crystal  space group  system  method  remark  highest optical phonon frequency at Γ [cm^-1]
tetragonal AlCuNi₂  I4/mmm  biaxially strained by -1% in the (001) plane  DFT-HSE06  without LO-TO splitting  319
tetragonal InCd₂AgSe₄  I-42m  -  DFT-PBEsol  without LO-TO splitting  203
orthorhombic BiF₃ (bismuth(III) fluoride)  Cmcm  -  PBEsol+D3(BJ)  without LO-TO splitting  429
hexagonal PdLaSi  P-6m2  +2.4% strain along [1-100], no Poisson relaxation  PET-MAD-S 1.6 (machine-learned potential)  without LO-TO splitting  256
Al3PBiSb  P3m1  -  DFT-r2SCAN  without LO-TO splitting  431
HfPdGe2  P4/mmm  -  DFT-r2SCAN  without LO-TO splitting  206
CaPdAlGe  R3m  -  PET-MAD-S 1.6 (machine-learned potential)  without LO-TO splitting  336
hexagonal SnWS₂Se₂  P-6m2  -  BEEF-vdW  doubtful: it relaxed to a cell whose proportions differ from the given one's by over 8%; without LO-TO splitting  394
cubic AlCuNiTi  F-43m  biaxially strained by -0.5% in the (001) plane  EAM (force field)  without LO-TO splitting  254
cubic RhZrAs  F-43m  -  DFT-r2SCAN  without LO-TO splitting  222
tetragonal Ru₃NbTaW  P4mm  -  DFT-PBEsol  without LO-TO splitting  201
tetragonal Ga₄ScN₅  I-4m2  -  DFT-r2SCAN  without LO-TO splitting  733